DFT results

hafnon (HfO4Si), B_{Si}, charge -1, atom: Si with 4 O at 1.62 to 1.63 Å, 3.6 Å from the defect
functional: PBEsol ΔSCF on r2SCAN geometries
remark: such values missed their lab check; the frozen core may make Si's shifts 10 to 20% too large
Si 2p core-level shift relative to the perfect crystal: -0.26 eV

the reaction CH3CHCH* → CH3CCH* + H* on Al/Ni-terminated NiAl(110)
functional: optB88-vdW//rev-vdW-DF2
remark: the same calculation in rev-vdW-DF2 missed its lab check
activation energy from the adsorbed reactant: 0.73 eV